DFT results

Compound, Symmetry, Case, Theory, Result
Na₆AsPO₈, No. 195, at 7.5 GPa, GGA-PBEsol, volume 12.1 Å³ per atom
GaP, No. 166, -, GFN1-xTB (tight binding), energy relative to the zinc blende structure 150.5 meV/atom
HfZrTi2Si4, Pm, -0.5% biaxial strain in the (001) plane, GGA-PBE, volume 16.2 Å³ per atom
Sr₂ZrRuO₆, No. 12, +2% strain applied along the [100] axis, MACE-MPA-0 (machine-learned potential), "energy relative to the unstrained cell 2.702 meV/atom; uniaxial stress, positive in tension 3.228 GPa"